Formula, Symmetry, Case, Functional, Remark, Result, expt.
RhNiSi2Ge2, Cm, -, DFT-PBEsol, -, volume 15 Å³/atom, -
NiMoAlB2, C2/m, -, DFT-r2SCAN, -, volume 11 Å³/atom, -
Pt7Cu, Fm-3m, "tin at the platinum position (SnPt) (next to 2 Cu and 10 Pt), 1 out of 28", r2SCAN+SOC, -, density of states within about 0.4 eV of the Fermi level 0.967 states/eV per atom, -
Mg2Si3O8, C2/m, -, SevenNet-l3i5 (machine-learned potential), -, bulk modulus 170 GPa, -
(10-10)-oriented Ni2Si surface, P-62m, 22.1 Å thin film, DFT-PBEsol, -, work function 5.0 eV, Ni2Si (Pnma): work function 4.79 eV (polycrystal)
(11-20)-oriented Cd4HgS2Se3 surface, R3m, 4.2 Å thin film, BLYP, doubtful: it includes the strain energy of another functional's geometry, surface energy 0.2 J/m2, -
ScAgAs2, P4/nmm, "(100) surface, 9.6 Å film", HSEsol, -, calculated band gap 0.0 eV, -
(10-11)-oriented SrMg2H6 surface, P-31m, 10.0 Å thin film, DFT-HSE06, -, calculated smallest direct gap 4.141 eV, -
tetragonal SrTiO3, -, "rhenium at the titanium position (ReTi), 1 out of 8", r2SCAN+D3(BJ)-ATM, -, net spin moment of the cell 3 μB; largest spin moment on one atom 1.391 μB, -
Y9Al3N2, P-3m1, "neutral Al vacancy (site 2 of 2), 28-atom cell, from the pure elements", DFT-HSE06, doubtful: it includes the strain energy of another functional's geometry, formation energy 2.8 eV, -
CaIn2SnTe4, P2/m, "neutral tin self-interstitial (Sn_i), 32-atom supercell, referenced to the pure elements", DFT-r2SCAN, -, formation energy 1.2 eV, -
HfPd2In, P4/mmm, -, PBEsol+DMFT, -, largest lasting moment of a d shell in the paramagnet 0.019 μB; largest instantaneous moment of a d shell 0.776 μB; mass enhancement of the quasiparticles 1.011, -